Calculated properties

Formula & Case & Theory & Al(OH) restoring force (t = 6.57 fs) [eV/Å] & Al(OH) restoring force (t = 13.5 fs) [eV/Å] & Al(OH) restoring force (t = 21.32 fs) [eV/Å] & Al(OH) restoring force (t = 31.78 fs) [eV/Å] & Al(OH) restoring force (t = 43.78 fs) [eV/Å] & Al(OH) restoring force (t = 58.78 fs) [eV/Å] \\
\hline
OH/H-terminated AlN(10-10) surface, with one OH atop every topmost Al and one H atop every topmost N & recoil ejection of Al(OH) from the surface, kick along the outward normal to the group Al(OH) as a whole, which has 3 Al-N bonds to the surface and whose Al lies 2.16 Å below the highest atom, 0.93 nm² cell at 0 K, one trajectory after a recoil of 15.55 eV & r²SCAN molecular dynamics & 5.44 & 6.60 & 6.00 & 4.83 & 2.91 & 1.97 \\